Calculated properties

Calculations on the reaction [C6H13S]* + Mo(CO)6 → [C6H13S]Mo(CO)5* + CO at a full inhibitor layer of hexanethiol (bound by HexSH → C6H13S* + ½ H2; 6.1 per nm²) on clean W(110) surface (cell footprint 1.48 nm²) with r2SCAN+rVV10 (remark: not checked against measurements; a higher saddle may lie on the way; from a constrained structure, not a true saddle; the top may be a constrained point on the way into the layer) yield an ETS relative to the separated reactants of 1.84 eV.
With HSE06 ΔSCF on r2SCAN geometries, we obtain for a Zn atom (with a share of the trapped electrons; neighbours O at 1.94 and 1.98 Å; nearest metal Ga at 2.43 Å; 1.22 Å from the defect) at an O vacancy holding one H (charge -1; as H on metal; the missing O was bonded to 2 Ga and 1 Zn; nearest metals Zn at 1.2 Å, Ga at 1.8 Å, Ga at 2.2 Å, Zn at 3.1 Å and Zn at 3.6 Å) in amorphous indium gallium zinc oxide with an atomic ratio of In:Ga:Zn = 1:3:2 (remark: not checked against measurements; a learned potential made the glass; metals trap two of the electrons, and in HSE06 such forms are almost never as stable as charge +1; includes a lasting rearrangement of the glass; without the cell's charged background, about 0.2 eV higher per unit of positive charge) a Zn 2p core-level binding energy shift relative to the Zn average in the defect-free film of 0.35 eV.
Calculations on the Cu + SiCl4 product channel of the gas-phase CuCl + SiCl3 reaction with CCSD(T)//ωB97X-D3(BJ) (remark: the same calculation in ωB97M-V missed its lab check on activation energies; its basis overbinds saddles with such heavy atoms, so the barrier is probably too low) yield a 298 K activation enthalpy for the doublet channel measured from the separated-reactant asymptote of -56.0 kJ mol⁻¹.
Calculations on the Al(CH3)2Cl* fragmentation step giving Al(CH3)Cl* + CH3* on an Mo(110) slab with rev-vdW-DF2 (remark: this method puts whole depositions too far uphill; a pose with a barely broken bond is lower) yield a ΔE of reaction with adsorbates at infinite separation of -0.19 eV.
Calculations on an MFM capacitor at 0 V (ferroelectric: tetragonal P4mm KNbO3 (001), both electrodes: Ag (001)) (16 cation planes thick, ending in NbO2 below and KO above, fcc Ag strained to fit the film, abrupt single-domain model, polarized toward the top interface) with RPBE on r2SCAN+rVV10 geometries (remark: the same calculation in HSE06 missed its lab check; sensitive to the k-mesh; carriers spilled into the film in r2SCAN+rVV10, so barriers and fields reflect a pinned band edge, not the interface) yield a conduction-band offset from the electrode Fermi level (P away from the interface) of -0.58 eV, an electron SBH at the interface on the head side of the polarization vector of 0.56 eV, a hole barrier height for polarization directed away from the interface of 2.23 eV and a Φp (P pointing toward the interface) of 1.09 eV.
With r2SCAN on r2SCAN+rVV10 geometries, we obtain for an O atom (in O2; bonded to O, and to Al of the surface; one of 2 alike) of reacted H2O2 (split into O2 (on Al) and 2 × H (on N)) on AlN(10-10) (clean surface) (surface coverage 1.08 nm⁻²) (remark: other products may be lower; less sure, as electrons probably drifted into a level that the hole pulls down) a final-state Bader charge of O, including the core-hole charge of -0.42 e and a Bader electrons gained by the adsorbate upon core-hole creation (overestimates the charge transfer) of 0.29.
Calculations on Th at the Σ5 (310)[001] symmetric tilt grain boundary in fcc Ir (one solute atom per 0.94 nm²) with DFT (r2SCAN) (remark: not checked against measurements) yield an E_seg^FS (substitutional site in bulk Ir → most stable site on either fracture surface, negative = bound) of -5.41 eV.
Calculations on a Zn atom (bonded to 4 O; to 5 O without the defect; 3.91 Å from the defect) at an O vacancy (charge 0; the missing O was bonded to 2 In and 1 Ga; nearest metals Ga at 1.6 Å, In at 1.7 Å, In at 2.5 Å, In at 3.5 Å and In at 3.5 Å) in InGaZnO4 quenched into the amorphous state at 270 K ps⁻¹ with LAK on r2SCAN geometries (remark: such values missed their lab check; a learned potential made the glass) yield a C_Q (e²qQ/h) of ⁶⁷Zn of 28.1 MHz.
With CCSD(T)//ωB97X-D3(BJ), we obtain for the gas-phase dissociation EtCp → C7H8 (SMILES CCC1=CC=C[C]1) + H (parent molecule: ethylcyclopentadienyl radical) (remark: not checked against measurements) a ΔE_diss(0 K) of 4.85 eV.
Calculations on a C atom (in a molecule with no bond to the surface; bonded to 3 H and C; one of 2 alike) of intact adsorbed iPrOH on (2×1)-reconstructed Si(100) surface with one Si–OH and one Si–H per dimer, all Si–OH on the same side of the row (surface coverage 0.85 nm⁻²) with r2SCAN ΔSCF on r2SCAN+rVV10 geometries yield a BE(C 1s) relative to E_vac of the surface prior to adsorption (single-line experimental calibration) of 289.37 eV.
With r2SCAN+rVV10//rev-vdW-DF2, we obtain for H elimination from cyclo[CH2CH2CH2CHCH2CH2CHCH]* on Rh(111) to give cod* + H* (cod: 1,5-cyclooctadiene) (remark: the same calculation in rev-vdW-DF2 missed its lab check; the slab's lower magnetic state isn't used) a forward barrier Ea,fwd, referenced to the adsorbed reactant of 0.42 eV.
Calculations on the reaction [C5H13O2Si]* + Ru(chd)(CO)3 → [C5H13O2Si]Ru(chd)(CO)2* + CO (Ru(chd)(CO)3 = tricarbonyl(1,3-cyclohexadiene)ruthenium) at a full inhibitor layer of trimethoxy(propyl)silane (bound by Si(nPr)(OMe)3 + H* → SiC5H13O2* + CH4O; 2.8 per nm²) on amorphous SiO2 with 4.1 OH per 100 Å² of surface (cell footprint 1.45 nm²) with r2SCAN+rVV10 (remark: an unconfirmed saddle; one patch of a glass that a learned potential made; the slab has a lower form) yield a transition-state Bader charge of the reacting O atom of -1.42 e, a transition-state Bader charge of the reacting Ru atom of 0.79 e and a transition-state Bader charge of the reacting C atom of 1.16 e.
With PBEsol on r2SCAN+rVV10 geometries, we obtain for a free-standing (-111) film of 5 cation layers cut from monoclinic (P21/c) HfO2 (with 1 × (O added as a peroxide) on each face per 44 Å² cell) (remark: not checked against measurements) a surface energy per unit area (mean of both faces, relative to the crystal and free O2 at 0 K) of 1.23 J/m2, a relative energy (references: bulk monoclinic P21/c and free O2, 0 K) of 335.0 meV per cation, an oxygen adsorption energy E_ads per adatom in the peroxo configuration, with respect to the clean film and O2 (exothermic if negative) of 0.146 eV and a size of the vacuum-level shift from one face to the other of 0.00 eV.
Calculations on the gas-phase reaction between IrF6 and atomic H yielding IrF5 and HF by abstraction with transition-state theory with Eckart tunneling on ωB97M-V//ωB97X-D3(BJ) (remark: not checked against measurements; spin-contaminated; part of the path wasn't followed, so the barrier may be higher; strong spin-orbit coupling is left out) yield a base-10 logarithm of the limiting high-pressure rate constant k∞ in cm³ molecule⁻¹ s⁻¹ at 100 °C of -10.7, a base-10 logarithm of the limiting high-pressure rate constant k∞ in cm³ molecule⁻¹ s⁻¹ at 200 °C of -10.5, a base-10 logarithm of the limiting high-pressure rate constant k∞ in cm³ molecule⁻¹ s⁻¹ at 300 °C of -10.3 and a base-10 logarithm of the limiting high-pressure rate constant k∞ in cm³ molecule⁻¹ s⁻¹ at 400 °C of -10.2.
With rev-vdW-DF2, we obtain for the reaction Al(CH3)ClF* → AlClF* + CH3* on Al-terminated γ-TiAl(110) (remark: this method puts whole depositions too far uphill) a ΔE of reaction with adsorbates at infinite separation of 0.41 eV.
Calculations on the reaction HfCp(OMe)3 → Hf(C5H5)(OMe)2* + OMe* (with one of the surface's OH pulled off it and onto the Hf, so that the unit has no bond to the surface; HfCp(OMe)3 = (cyclopentadienyl)trimethoxohafnium) on Cu2O(100) with a bridging OH density of 5.6 nm⁻², as a model of the native oxide on Cu (cell footprint 1.43 nm²) with optB88-vdW//r2SCAN+rVV10 (remark: r2SCAN+rVV10 missed its lab check on barriers) yield a reaction barrier from the adsorbed state of 0.52 eV and an ETS relative to the separated reactants of -0.71 eV.
With B3LYP-D4/C-PCM, we obtain for the aqueous NbO(OH)2-ONbO(OH)2 + H3PO4 reaction (Nb–O cleavage, Nb2O5 cluster model) (3 additional explicit waters, etchant concentration 1 mol/L, via initial coordination of the entering group to the metal) (remark: this method missed its lab check; rough, as its top isn't a saddle; the metal has fewer neighbors than in many solids, so may react far more easily than its film; the metal may hold too few waters; ωB97M-V's barriers on metals are below measured ones; forms with a further bridge, which can be much lower, were left out) a Gibbs energy change at 25 °C on going from the structure at the foot of the ωB97M-V barrier to the one at its top of 38.4 kJ mol⁻¹.
Calculations on the F + Tc system (two neutral atoms in free space) (lowest potential curve found, separated-atom asymptote set to zero) with scalar-relativistic Hartree-Fock (remark: not checked against measurements) yield an interaction potential at an internuclear distance of 0.5 Å of 783.1 eV, an interaction potential at an internuclear distance of 0.6 Å of 427.3 eV, an interaction potential at an internuclear distance of 0.7 Å of 234.6 eV, an interaction potential at an internuclear distance of 0.8 Å of 133.5 eV, an interaction potential at an internuclear distance of 0.9 Å of 79.16 eV and an interaction potential at an internuclear distance of 1 Å of 48.48 eV.
Calculations on Be-alloyed rock-salt MgO containing 4 Be in place of Mg per 16 formula units (one quasi-random cell, (001) film clamped to the lattice of VN, space group P1, pseudocubic axes a ≤ b) with r2SCAN+rVV10 (remark: not checked against measurements; includes local shifts around the defects) yield an average Mg polar off-centering along a of 0.038 angstrom, an average polar displacement of Mg along b of 0.043 angstrom, an average polar displacement of Mg along c of 0.082 angstrom and an ionic polarisation using formal charges of 50.8 μC/cm².
Calculations on the dissociation of adsorbed SiFI2 into adsorbed SiFI and adsorbed I on the Ru/Si-terminated (110) surface of CsCl-type RuSi with optB88-vdW//rev-vdW-DF2 (remark: the same calculation in rev-vdW-DF2 missed its lab check) yield a forward barrier Ea,fwd, referenced to the adsorbed reactant of 0.32 eV.
With RPBE//r2SCAN+rVV10, we obtain for the reaction SiH3Cl(g) → SiH2Cl* + H* (dissociative adsorption) at the two atoms of one dimer (bare Ge and bare Ge) on otherwise H-terminated Si(001)-(2×1) (cell cross-section 2.36 nm² parallel to the surface) (remark: r2SCAN+rVV10 missed its lab check on barriers) an energy barrier measured from the adsorbed state of 0.51 eV, an ETS relative to separated reactants of 0.57 eV, a reverse barrier of 1.66 eV and an overall activation energy, largest rise from any state to a later one of 0.57 eV.
With DFT (LDA), we obtain for a MoSe2/WSe2/MoSe2 van der Waals heterostructure with the bottom-to-top stacking sequence AbA/BcB/CbC (site order bottom to top, uppercase = anion, coherently strained layers) (remark: not checked against measurements) an E_VBM − E_vac (top side) of -5.192 eV and a conduction band edge with respect to the vacuum level above the slab of -4.235 eV.
Calculations on the Fe interstitial in 4H-carborundum (spin-polarized, total moment 3 μB at charge state +1 and 2 μB at charge state 0, not the lowest-energy structure but a metastable one at charge state 0) with DFT (r2SCAN) (remark: such energies were too low in their lab check) yield a vertical emission energy for recombination of a conduction band electron with the defect in charge state +1 of 0.79 eV, a vertical photoionisation energy for electron release from charge state 0 of 1.65 eV, a vertical emission energy for radiative hole capture at charge state 0 of 0.96 eV and a vertical hole photoionization energy of the defect in charge state +1 of 1.81 eV.
With TASK on r2SCAN geometries, we obtain for InAs (F-43m) with Sn replacing 3.12% of the In atoms (5.6×10²⁰ cm⁻³) (ordered neutral dopants, r2SCAN+rVV10 lattice parameters of the pristine host, spin-orbit coupling neglected) (remark: the same calculation in HSE06 missed its lab check; the Fermi level is uncertain; the sampled k-points may miss some valleys) an EF relative to the VB edge of 1.817 eV and an increase in the optical absorption threshold energy of 1.288 eV.